[DFT-PBEsol] WSn3S5Se3 (Cm, monoclinic), substitutional As on the S site (site 1 of 3), substitution level 1/10 (remark: doubtful: the cell isn't fully relaxed): DOS within ~0.4 eV of EF = 0.388 states/eV per atom
[DFT (r2SCAN)] CsK2Br3(010) surface (Immm, orthorhombic), slab thickness = 13.7 Å: ionization potential (IP) = 6.05 eV
[r²SCAN+rVV10] ZrTiGe (P-62m) (remark: doubtful: it includes the strain energy of another functional's geometry): formation energy referenced to the P-62m phases of Zr2Ge and Ti2Ge = 161.1 meV atom⁻¹
[DFT-PBEsol] Nb4Cr4CN3 (Amm2), neutral Cr-on-Nb antisite (next to 5 N), 24-atom cell, from the pure elements: ΔEf = 1.89 eV
[r²SCAN+D3(BJ)] NbPdTe2 (P2_1/c, monoclinic): calculated band gap = 0.00 eV
[HISS] MgTaPt2, (110) surface slab, roughly 12 Å in thickness, outermost Mg sites occupied by In: work function Φ = 4.75 eV
[rVV10] SnGeSe2 (P21/c), neutral O interstitial, 32-atom cell: calculated largest gap near EF = 0.778 eV, calculated energy gap between occupied and unoccupied states = 0.778 eV
[HLE16] RaSr2F6(100) surface (I4/mmm, tetragonal), slab thickness = 8.4 Å: EA = 1.19 eV